Compound  Space group  Functional  Result
CsZnCmS$_3$  Cmcm, no. 63  r2SCAN+rVV10 shifted to the HSE06 gap  static refractive index n(0) 2.20; high-frequency dielectric constant 4.85; refractive index at a wavelength of 589 nm 2.30; long-wavelength birefringence 0.118; birefringence value (Δn) at λ = 589 nm 0.144; Abbe number V$_d$ 17
TlPd3O4  Fm-3m  r2SCAN + SOC  valence-band spin-splitting energy 0.00 meV; valence-band spin-splitting strength α$_v$ 0.00 eV Å; spin-orbit-induced spin splitting in the conduction band 0.00 meV; k-linear conduction-band spin-splitting coefficient 0.00 eV Å
ThK$_2$Br$_4$Cl$_2$  C2/m, no. 12  r2SCAN+rVV10  electron DOS effective mass 20 m₀; effective conduction band density of states (300 K) 2.2e+21 per cm³; energy distance from the lowest conduction band to the next 0.16 eV; effective mass (holes) 2.1 m₀; m$_h$* (DOS) 4.4 m₀; effective DOS N$_v$ (T = 300 K) 2.3e+20 per cm³
MnWNb2  P4/mmm  r2SCAN meta-GGA  unscreened Drude plasma energy 5.42 eV; lowest principal unscreened plasma frequency 5.07 eV; energy of the lowest-lying plasmon 15.61 eV; −ε′/ε″ (633 nm) 0.22; solar absorptance of an opaque sample 34 %; VLT (10 nm film) 16 %
PaY$_3$Na$_3$S$_8$  R-3m, no. 166  r2SCAN meta-GGA  absolute value of the spin moment μ$_S$ at the Pa site (SOC included) 0.81 μB; total m$_s$ (with SOC) 0.93 μB per formula unit
C$_{13}$H$_{15}$Cl$_2$NO$_3$Ru  P-1, no. 2  r2SCAN+rVV10  N-site V$_{zz}$ -3.88 ×10²¹ V/m²; EFG asymmetry parameter η at the N site 0.75; unsigned quadrupole coupling constant (QCC) of N 1.92 MHz; max. NQR freq. (N) 1.80 MHz; Ru-site V$_{zz}$ 8.51 ×10²¹ V/m²; EFG asymmetry parameter η at the Ru site 0.41
AlFe$_5$Hf$_4$  P4/mmm, no. 123  r2SCAN meta-GGA  Al magnetic moment -0.09 μB
Pt$_2$PdRh$_4$  R-3m, no. 166  r2SCAN meta-GGA  DOS at E$_F$ 1.46 per eV per atom
TlAg(SO4)2  C2/m  r2SCAN meta-GGA  electron DOS effective mass 0.76 m₀; effective conduction band density of states (300 K) 1.7e+19 per cm³; energy distance from the lowest conduction band to the next 3.61 eV; effective mass (holes) 5.4 m₀; m$_h$* (DOS) 11 m₀; effective DOS N$_v$ (T = 300 K) 9.3e+20 per cm³
SnNbMg$_{14}$  Amm2, no. 38  r2SCAN meta-GGA  DOS(E$_F$) (with SOC) 0.39 per eV per atom
RuNbB$_3$  Cmcm, no. 63  r2SCAN meta-GGA  first-neighbor distance r(B–B) 1.78 Å; Ru–B nearest-neighbor distance 2.17 Å; Nb–B nearest-neighbor distance 2.44 Å
AlGa$_5$Sc  P4/mmm, no. 123  r2SCAN meta-GGA  mass density 5.49 g/cm3
AlPO$_4$  I-4, no. 82  r2SCAN meta-GGA  ⟨q$_{Bader}$⟩(Al) 2.60 e; ⟨q$_{Bader}$⟩(P) 3.95 e; ⟨q$_{Bader}$⟩(O) -1.64 e
MnFrTe$_2$  C2/c, no. 15  r2SCAN+rVV10  absolute value of the spin moment μ$_S$ at the Mn site (SOC included) 3.99 μB; total m$_s$ (with SOC) 4.02 μB per formula unit
LiCeC$_2$N$_4$  P2$_1$/m, no. 11  r2SCAN shifted to the HSE06 gap  energy at which direct absorption first reaches 1 per micrometre 3.78 eV; theoretical absorption onset relative to the band gap 0.03 eV; energy at which direct absorption first reaches 10 per micrometre 5.84 eV; direct absorption coefficient at 589 nm 0.00 per μm; theoretical maximum power conversion efficiency of a 0.5 μm thick solar cell from direct absorption 0.3 %
PdAg$_2$Rb$_3$F$_9$  P-3m1, no. 164  HSE06 hybrid DFT  theoretical band-gap energy 0.00 eV
ZnBi$_4$O$_9$  P2/c, no. 13  r2SCAN meta-GGA  electron DOS effective mass 2.2 m₀; effective conduction band density of states (300 K) 8.4e+19 per cm³; energy distance from the lowest conduction band to the next 0.31 eV; effective mass (holes) 4.7 m₀; m$_h$* (DOS) 9.9 m₀; effective DOS N$_v$ (T = 300 K) 7.9e+20 per cm³
La3Au2Zn9  Immm  r2SCAN meta-GGA  free-carrier plasma frequency 3.33 eV; rms Fermi velocity ⟨v_F²⟩^(1/2) 3.86 ×10⁵ m/s; figure of merit ρ$_{0λ}$ 19.3 ×10⁻¹⁶ Ω m²; min. plasma freq. 2.90 eV; ħω_p (max) 4.02 eV; ρλ along the most favorable axis 13.9 ×10⁻¹⁶ Ω m²
AgNiO$_5$As  P-1, no. 2  r2SCAN+U  elastic stiffness constant C$_{11}$ 156 GPa; elastic stiffness constant C$_{12}$ 68.0 GPa; elastic stiffness constant C$_{13}$ 55.9 GPa; elastic stiffness constant C$_{22}$ 148 GPa; elastic stiffness constant C$_{23}$ 48.3 GPa; elastic stiffness constant C$_{33}$ 122 GPa
PuNa2SbS4  P2/m  r2SCAN shifted to the HSE06 gap  refractive index at 589 nm normal to the ab plane 2.53; real part of the refractive index for E ∥ a at 589 nm 2.86; n$_b$(589 nm) 2.90
PdRh$_2$Nb$_2$  C2/m, no. 12  r2SCAN meta-GGA  dip position in the reflection spectrum 500 nm; dip reflectance 59 %
ZnAg$_2$La$_3$  P4/mmm, no. 123  r2SCAN meta-GGA  Ag-site V$_{zz}$ -0.36 ×10²¹ V/m²; EFG asymmetry parameter η at the Ag site 0.00; Zn-site V$_{zz}$ 1.01 ×10²¹ V/m²; EFG asymmetry parameter η at the Zn site 0.00; unsigned quadrupole coupling constant (QCC) of Zn 2.99 MHz; max. NQR freq. (Zn) 0.897 MHz
EuOBr  P4/nmm  r2SCAN+rVV10  logarithmic derivative of the magnetic moment with respect to volume 0.01; incompressibility K 24.2 GPa
Sr3PdAs4  Immm  r2SCAN+rVV10  DOS at E$_F$ 0.19 per eV per atom
C$_{34}$H$_{42}$Si$_4$  P-1, no. 2  r2SCAN+rVV10  energy offset between the first and second valence bands 0.90 eV
PuOs3B2  P6/mmm  r2SCAN meta-GGA  absolute value of the spin moment μ$_S$ at the Pu site (SOC included) 4.23 μB
Ag$_3$MgBa$_2$As$_4$  P-4m2, no. 115  r2SCAN meta-GGA  reflectance at 450 nm 37 %; reflectance at 550 nm 36 %; reflectance at 633 nm 31 %; reflectance at 650 nm 29 %
Au$_5$ZrMg$_4$  P4/mmm, no. 123  r2SCAN meta-GGA  interband ε$_2$ at 0.5 eV 118; interband ε$_2$ at 0.75 eV 55; interband ε$_2$ at 1 eV 33; interband ε$_2$ at 1.25 eV 25; interband ε$_2$ at 1.5 eV 25; interband ε$_2$ at 2 eV 15
Au$_4$Cu$_3$  I4/mmm, no. 139  r2SCAN meta-GGA  elastic stiffness constant C$_{11}$ 157 GPa; elastic stiffness constant C$_{12}$ 152 GPa; elastic stiffness constant C$_{13}$ 152 GPa; elastic stiffness constant C$_{33}$ 162 GPa; elastic stiffness constant C$_{44}$ 58.6 GPa; elastic stiffness constant C$_{66}$ 53.7 GPa
In$_3$SrBa$_5$  P6$_3$/mcm, no. 193  r2SCAN meta-GGA  spectral extent of optical hyperbolicity 0.00 eV; average interband contribution to Im(ε) in the 800–2500 nm range 20
AlAgPd$_6$  P4/mmm, no. 123  r2SCAN meta-GGA  resistivity × MFP, worst axis 8.93 ×10⁻¹⁶ Ω m²
Al$_4$Zn$_3$AgBa$_2$  P-4m2, no. 115  r2SCAN meta-GGA  dip position in the reflection spectrum 460 nm; dip reflectance 52 %